HSE06+SOC gives holes in BiCaLaTe (No. 160) a thermoelectric power (TEP) at 600 K with doping of 1e+18 per cubic centimetre of -84 uV/K, a thermoelectric power (TEP) at 600 K with doping of 1e+19 per cubic centimetre of 70 uV/K and a thermoelectric power (TEP) at 600 K with doping of 1e+20 per cubic centimetre of 128 uV/K.